With r2SCAN+rVV10, we obtain for the neutral point defect V_Zn in MgCdZn2Te4 in I-4 (Zn-rich conditions) a defect formation energy of 2.92 eV.

Calculations on the neutral point defect V_W in Mn3WO6 in R-3 (W-rich conditions) with DFT-r2SCAN yield a defect formation energy of 4.78 eV.

Calculations on the neutral point defect V_O in Y5Nb2O12 in P-1 (O-rich conditions) with DFT-r2SCAN yield a defect formation energy of 6.04 eV.

Calculations on the neutral point defect V_Se in RbCuPdSe5 in P21/m (Se-rich conditions) with DFT-r2SCAN yield a defect formation energy of 0.35 eV.

With DFT-r2SCAN, we obtain for the neutral point defect V_N in Zr2GeN in P63/mmc (N-rich conditions) a defect formation energy of 4.04 eV.

Calculations on the neutral point defect V_In in In6S7 in P21/m (In-rich conditions) with r2SCAN+rVV10 yield a defect formation energy of 0.44 eV.

Calculations on the neutral point defect V_N in Ca2Eu2Mg2N in I41/amd (N-rich conditions) with r2SCAN+rVV10 yield a defect formation energy of 2.65 eV.

With r2SCAN+rVV10, we obtain for the neutral point defect V_Pd in half-Heusler TiPdSn in F-43m (Pd-rich conditions) a defect formation energy of 2.72 eV.

With DFT-r2SCAN, we obtain for a neutral Pd vacancy in Sr2Pd3In in R-3m (Pd-rich) a defect formation energy of 1.74 eV.

With DFT-r2SCAN, we obtain for the neutral point defect V_O in Sr7Os4O19 in C2/m (O-rich conditions) a defect formation energy of 2.40 eV.

Calculations on a neutral O vacancy in VSbO4 in Pnna (O-rich) with DFT-r2SCAN yield a defect formation energy of 2.53 eV.

Calculations on the neutral point defect V_N in NaCl-type UN (N-rich conditions) with DFT-PBEsol yield a defect formation energy of 4.44 eV.

With DFT-r2SCAN, we obtain for the neutral point defect V_Hg in HgBeS2 in I-42d (Hg-rich conditions) a defect formation energy of 2.72 eV.

Calculations on the neutral point defect V_N in Sc5InN4 in R-3m (N-rich conditions) with DFT-r2SCAN yield a defect formation energy of 4.60 eV.

Calculations on the neutral point defect V_O in SrBi2O6 in P-31m (O-rich conditions) with DFT-r2SCAN yield a defect formation energy of 1.90 eV.

Calculations on the neutral point defect V_Zn in CaPt2Zn4 in I4/mmm (Zn-rich conditions) with DFT-r2SCAN yield a defect formation energy of 0.37 eV.